1. Mo (Im-3m), Ti-P pair (Ti on Mo's site and P on Mo's site), 108-site supercell: RPBE on rescaled r2SCAN geometries (remark: the same calculation in r2SCAN missed its lab check on indium's pairs in Cu and Ag) binding energy of the lowest-energy configuration found (positive = attractive) 0.013 eV